Computed values

monoclinic Ag2CO3, substitutional Ir on the Ag site, 25% Ir doping by HSE06 → calculated gap between filled and empty levels 0.000 eV
Ir3S2Te4 in #12 by HSEsol → calculated band gap 0.00 eV